Simulation summary

Within r2SCAN, monoclinic LaO4Sr (No. 8) is found to have a density of states within about 0.4 eV of the Fermi energy of 0.985 states/eV per atom.
Ba3Mn2S6 (I4/mmm) (spins alternating (100) planes) was studied in BEEF-vdW, where its density of states within about 0.4 eV of the Fermi energy equals 0.321 states/eV per atom and its maximum site-projected spin moment equals 3.540 μ_B.
Within LAK, trigonal C3GePb8 (No. 156) ((0001) in-plane biaxial strain of -1%) is found to have a density of states within about 0.4 eV of the Fermi energy of 0.408 states/eV per atom.
Within v2-sregTM, trigonal C4SiTa2Ti (No. 156) (P3m1-ordered, unlike-pair fraction 30%) is found to have a density of states within about 0.4 eV of the Fermi energy of 0.353 states/eV per atom.